Calculated properties

| Formula | System | Method | Remark | Quadrupole coupling C_Q of ¹⁷O [MHz] | Field-gradient asymmetry η |
|---|---|---|---|---|---|
| amorphous InGaZnO4 generated with a cooling rate of 3 K/ps | O atom (bonded to 4 In; 2.81 Å from the defect) at an O vacancy (charge 0; the missing O was bonded to 2 In and 1 Zn; nearest metals Zn at 1.6 Å, In at 1.9 Å, In at 1.9 Å, Ga at 3.3 Å and Zn at 3.6 Å) | DFT (r2SCAN) | such values missed their lab check; a learned potential made the glass | 3.22 | 0.12 |